First-principles data

Task: estimate the OFR2 result for a Mn dopant on a Hf site in hexagonal hafnium diboride (1 out of 8) (remark: doubtful).
Answer: spin polarization around the Fermi energy 33.32 %

Task: estimate the DFT (PBEsol) result for a Co substitutional in bcc gold (1 out of 32).
Answer: density of states N(E) averaged over approximately EF ± 0.4 eV 0.372 states/eV per atom, spin polarization around the Fermi energy -24.62 % and largest atomic spin magnetic moment 1.848 μB

Q: What does DFT (PBEsol) give for the (100) surface of SrYSe2F (P4/nmm) (10.1 Å film)?
A: The surface energy σ is 0.8 J m-2.

Task: estimate the vdW-DF-C09 result for the (101) face of Hf5SnSb2 (I4/mcm) (film thickness 7.5 Å).
Answer: density of states N(E) averaged over approximately EF ± 0.2 eV 1.013 states/eV per atom

Q: What does r2SCAN meta-GGA give for a sheet of NiCuC4N4?
A: The ionization potential is 6.6 eV.

Task: estimate the r2SCAN meta-GGA result for the (110) face of CsAuSe3 (C2/c) (film thickness 11.0 Å).
Answer: calculated minimum vertical band gap 1.643 eV

Q: What does r2SCAN meta-GGA give for a Ge dopant on an Al site in copper aluminate (CuAl2O4) (I41/amd) (1 out of 8)?
A: The substitution energy E_sub is 3.4 eV.

Task: estimate the SCAN result for a neutral vacant Te site (site 3 of 3) in NbW3S5Te3 (P3m1) (simulation box of 36 atoms).
Answer: density of states N(E) averaged over approximately EF ± 0.4 eV 0.173 states/eV per atom